Simulation summary

Ti substituting for Ir at the Σ5 (310)[001] symmetric tilt grain boundary in IrAl with the CsCl structure, substituted for the most compressed Ir atom, one solute atom per 0.85 nm² of grain boundary by r2SCAN meta-GGA (remark: not checked against measurements) -> bulk-to-segregation-site energy difference for the solute, substitutional in bulk IrAl as reference (negative = exothermic segregation) 0.10 eV
Si-terminated bare CoSi2(111) surface (outermost trilayer Si-Co-Si), surface Si atom (bonded to 4 Co and 2 Si, and to Hf of the adsorbate; 1.5 Å below the adsorbate-free surface's top heavy atom) beside reacted HfCl4 (split into Cl3Hf (on Co and Si) and Cl (on Co and Si)), surface coverage 0.91 nm⁻² by r2SCAN+rVV10 (remark: other products may be lower) -> distance from Si to its nearest bonded Co neighbour 2.24 Å, maximum Si–Co bond length 2.30 Å, Si-Si bond distance 2.56 Å, interatomic distance of the Si-Hf bond (substrate to adsorbate) 3.05 Å
the aqueous cleavage of the Al-N bond of Al(OH)2(H2O)-NHAl(OH)2(H2O) (a cluster model of AlN) by NH2OH (by its O), 3 further explicit waters, etchant at 1 mol/L, a path on which the metal first binds the new group by ωB97M-V/C-PCM//B3LYP-D4 (remark: this method missed its lab check; the change with temperature is unreliable; the metal has fewer neighbors than in many solids, so may react far more easily than its film; the metal may hold too few waters; ωB97M-V's barriers on metals are below measured ones; forms with a further bridge, which can be much lower, were left out) -> decadic logarithm of the Eyring–Polanyi rate per bond in s⁻¹ at 80 °C with etchant at 1 mol dm⁻³ 4.8
Si4O5N2 glass, reaction Si-O + NH3 → Si-NH2 + H-O of one molecule with one Si-O bond, attack at the Si of one SiO3N1 unit, 1.61 Å bond taken as typical, leaving O shared by 2 Si with a bridging angle of 149° by rev-vdW-DF2 on r2SCAN+rVV10 geometries (remark: barely checked against measurements; a learned potential made the glass; probably about 0.2 eV too low, to judge by coupled cluster on molecules) -> TS energy (relative to the isolated molecule and bare glass) 2.69 eV, barrier to reaction from the molecule's energetically most favourable state beside the bond 2.29 eV
TiN(001)/m-HfO2(010)/TiN(001) stack with 3.7 extra O atoms per nm², N atom (bonded to 5 Ti at 1.98 to 2.35 Å; 2.5 Å from the defect's centre; in the electrode's outer plane) at interstitial N (1.7 Å into the monoclinic HfO2(010) from the electrode's outer plane) in a stack by LAK ΔSCF on r2SCAN geometries (remark: atoms' shifts narrowly missed their lab check; one small model of the interface; includes a wider rearrangement of the stack) -> defect-induced shift in the N 1s binding energy of the same atom -0.32 eV
monoclinic (P21/c) HfO2 with Ti on 12.5% of the cation sites, stress-free, one quasi-random Hf28Ti4O64 cell by DFT-LDA (remark: not checked against measurements) -> shortest lattice parameter of the pseudocubic cell 5.010 Å, second-longest pseudocubic lattice parameter 5.108 Å, longest pseudocubic lattice constant 5.188 Å
single-layer SnTe with the SnS-type structure, εxx = εyy = -4%, geometry optimized from a polar structure by r2SCAN+rVV10 (remark: not checked against measurements; it has no polar well) -> valence band maximum relative to the vacuum above (at 0.83 of the way from Γ to X) -3.535 eV, conduction band minimum relative to the vacuum above (at 0.11 of the way from Y to S) -3.207 eV
amorphous HfO2 surface with OH at an areal density of 6.7 nm⁻², Br atom (bonded to Hf; accepting an H bond from O; one of 3 alike) of intact adsorbed HfBr4, surface coverage 0.84 nm⁻² by HSE06 ΔSCF on r2SCAN+rVV10 geometries (remark: not checked against measurements; one small patch, and a learned potential made the glass) -> Br 3d5/2 core-electron binding energy shift (ΔCEBE) relative to Br bound to Hf in an isolated HfBr4 molecule -2.94 eV
clean rutile-TiO2(110) slab, surface O atom (bonded to 3 Ti, and to Hf of the adsorbate; 1.1 Å below the adsorbate-free surface's top heavy atom) beside the adsorbed product of the step Hf(NMe2)4 → Hf(NMe2)3* + NMe2*, surface coverage 0.87 nm⁻² by HSE06 ΔSCF on r2SCAN+rVV10 geometries (remark: its lab check passed, but had no case like this; the product may have lower forms) -> O 1s core ionization energy (relative to the vacuum level of the surface with no adsorbate, calibrated using one experimental peak) 536.41 eV, O 1s binding energy shift relative to the substrate peak 0.27 eV
Br-substituted RuAl(110) (one Al replaced in the terminating Al/Ru plane), Br moves off-site on relaxation by r2SCAN+rVV10 on rescaled rev-vdW-DF2 geometries (remark: the same calculation in rev-vdW-DF2 missed its lab check on pure metals; the slab may have a lower magnetic state) -> substitution energy ΔE_sub (Br source: HBr gas minus 0.5 H2, Al sink: solid Al) 1.07 eV, energy of the impurity at this site relative to the same kind of site 4.2 Å deep (negative means more stable here) -3.65 eV
Ti(CH3)Br3 dissociation into TiBr3 and CH3 on the Al-terminated (110) surface of γ-TiAl by rev-vdW-DF2 (remark: this method puts whole depositions too far uphill) -> energy change of the surface reaction, each species adsorbed on its own 0.34 eV
O_Al defect in the topmost plane of the Al-terminated (110) surface of Al3Ti, O moves off-site on relaxation by BEEF-vdW on rescaled rev-vdW-DF2 geometries (remark: the same calculation in rev-vdW-DF2 missed its lab check on pure metals) -> formation energy of substitutional O on the Al site relative to H2O(g) − H2(g) and Al(s) -0.41 eV, energy of the impurity at this site relative to the same kind of site 5.4 Å deep (negative means more stable here) -2.15 eV
a-InGaZnO (In:Ga:Zn = 1:1:4), In atom (bonded to 5 O; to 6 O without the defect; 3.83 Å from the defect) at an O vacancy holding two H (charge 0; as two H on metals; the missing O was bonded to 1 Ga and 2 Zn; nearest metals Zn at 1.8 Å, Zn at 1.9 Å, Ga at 2.4 Å, Zn at 3.3 Å and Ga at 3.3 Å) by HSE06 on r2SCAN geometries (remark: such values missed their lab check, which had only other elements; a learned potential made the glass; the sign means little, as η is near 1) -> ¹¹⁵In C_Q 239 MHz
TiN (100), bare, reaction Ru(tmm)(CO)3 → Ru(tmm)(CO)2* + CO* (Ru(tmm)(CO)3 = tricarbonyl(trimethylenemethane)ruthenium) at a full inhibitor layer of butanethiol (bound by BuSH → C4H9S* + ½ H2; 5.6 per nm²), less one molecule per cell,, 1.78 nm² supercell by rev-vdW-DF2//r2SCAN+rVV10 (remark: not checked against measurements; a structure isn't fully relaxed; from a constrained structure, not a true saddle; the inhibitors move aside, over an unknown barrier; the reference layer relaxed to a lower form; the true top may be higher) -> transition-state energy relative to the separated reactants 2.49 eV, activation energy from the adsorbed state 2.87 eV, inhibitor-induced shift in transition-state energy (inhibited minus uninhibited surface, each at its best site) 2.79 eV
amorphous InGaZnO4 (cooled at 270 K/ps), In atom (neighbours O at 2.10, 2.11, 2.13, 2.15, 2.26 and 2.56 Å; nearest metal In at 3.08 Å), defect-free, quenched sample 1 by HSE06 ΔSCF on r2SCAN geometries (remark: not checked against measurements; a learned potential made the glass) -> In 3d BE shift vs. mean In BE of the defect-free film -0.26 eV
a-SiO2 slab with 4.1 surface OH per nm², MoOF4 adsorbed on a full inhibitor layer of (dimethylamino)trimethylsilane (bound by SiMe3(NMe2) + H* → SiC3H9* + C2H7N; 2.8 per nm²), 1.45 nm² supercell by r2SCAN+rVV10 (remark: not checked against measurements; one patch of a glass that a learned potential made; the slab has a lower form) -> molecular adsorption energy (negative if bound) -0.51 eV
AuAl2 (Fm-3m), O_i, in equilibrium with H2O and H2 at 1 bar each, compound phases excluded by r2SCAN+rVV10 on rescaled r2SCAN geometries (remark: not checked against measurements) -> log10 of the oxygen solubility (atoms per host atom) at 100 °C -6.3, log10 of the oxygen solubility (atoms per host atom) at 400 °C -3.9, log10 of the oxygen solubility (atoms per host atom) at 800 °C -2.7
α-Al2O3, P_O, charge 0, spin 1/2, about C2 symmetry, nucleus: P with 4 Al at 2.12 to 2.24 Å, part of the defect and with the most spin by PBEsol on HSE06 geometries (remark: the isotropic part lacks core polarization; in a test radical the isotropic part was over 25% off the all-electron value) -> ³¹P isotropic hyperfine interaction a_iso 116 MHz, ³¹P dipolar HFC A_dip (A∥ = A_iso + 2A_dip) 253 MHz
amorphous Si3N4, surface groups: 4.3 NH2/nm² + 4.3 NH/nm², tricarbonyl(1,3-cyclohexadiene)ruthenium adsorbed on a full inhibitor layer of acetylacetone (enol) (bound by Hacac + NH2* → C5H7O2* + NH3; 3.4 per nm²), cell footprint 1.16 nm², gas pressure set to 10 Pa by transition-state theory on ωB97M-V//r2SCAN+rVV10 (remark: not checked against measurements; one patch of a glass that a learned potential made; the slab has a lower form; with estimated vibrations) -> base-10 logarithm of the equilibrium fractional coverage of the intact adsorbate at 250 °C, without reactions -8.5
gaseous YCl2Br, name: bromodichloroyttrium by r2SCAN-D4//ωB97X-D3(BJ) (remark: not checked against measurements) -> ionisation energy (vertical) 10.33 eV, adiabatic IE 9.96 eV, VEA 1.54 eV, AEA 1.64 eV, vertical detachment energy of the anion 1.76 eV
a-InGaZnO (In:Ga:Zn = 2:3:1), O atom (bonded to 1 In and 2 Ga at 1.84 to 2.16 Å), melt-quench model no. 1, without defects by LAK on r2SCAN geometries (remark: such values missed their lab check; a learned potential made the glass) -> NQCC C_Q for ¹⁷O 4.35 MHz
4H-SiC (P6_3mc), Fe_Si, 4H, Si(h) site, charge state -1, 5 unpaired electrons, free-carrier scattering neglected, directionally averaged by r2SCAN + T-matrix and Boltzmann transport (remark: this method missed its lab check on dopants that give free carriers; the defect's scattering is probably a little low; leaves out scattering by the defect's spin or reorientation) -> 300 K lattice thermal conductivity at a defect density of 1E17 cm-3 428 W/m·K, phonon thermal conductivity at room temperature and a defect density of 1 × 10¹⁸ cm⁻³ 420 W/m·K, lattice thermal conductivity at room temperature for a defect concentration of 1 × 10¹⁹ cm⁻³ 365 W/m·K, lattice thermal conductivity at room temperature for a defect concentration of 1 × 10²⁰ cm⁻³ 229 W/m·K, phonon heat conductivity for 1 × 10²¹ defects per cubic centimeter at room temperature 108 W/m·K
elementary step CH3NH2* + * → CH3* + NH2* on tetragonal MoSi2(112) with Si termination by rev-vdW-DF2 -> C-N bond length in the transition state (breaking bond) 2.20 Å, ν‡ (magnitude of the imaginary frequency, fixed slab) 481 1/cm, Q_ads^TS (Bader, net) -0.43 e, ZPVE correction to the forward barrier height -0.16 eV
fluorite-type NiSi2, V_Si-As_Si pair, at the lowest point of the migration energy curve by r2SCAN meta-GGA (remark: not checked against measurements) -> minimum principal component of the elastic dipole tensor (positive = expansive) -7.6 eV, middle principal value of the elastic dipole tensor Pij (positive = expands the crystal) -5.9 eV, P1 (elastic dipole principal values ordered P1 ≥ P2 ≥ P3, positive for dilatation of the crystal) -2.5 eV